Computed values

At the DFT (LDA) level, Pb2TiZrO6 (P4/mmm) (remark: doubtful: it includes the strain energy of another functional's geometry) shows a formation energy of -2.66 eV per atom.